Simulation summary

compound	space group	system	theory	remark	electron band mass [m0]
Li₆S₂HCl	C2, monoclinic	-	PBE+D4	-	0.60
ScGaO₃	Cm, monoclinic	shear strain of +1.8% between the [001] and [010] directions	PBEsol	-	0.41
NbInBa₄O₈	C2/m, monoclinic	at 3 gigapascals	PBE	doubtful	2.28
monoclinic GaAlO3	C2/m	+5.4% shear strain between [001] and [010]	PBE	-	0.32
ZnBeSeTe	P3m1, trigonal	(0001)-plane biaxial strain: +1.5%	GLLB-SC	-	0.26
CdZnSb₂O₇	Imma, orthorhombic	-	PBE	-	0.18
Na2PdC2	P-3m1	+1.2% biaxial strain in the (0001) plane	PBEsol	-	0.21
Mg₄CdO₅	I4̄m2, tetragonal	(001)-plane biaxial strain: +1.6%	r2SCAN+rVV10	-	0.40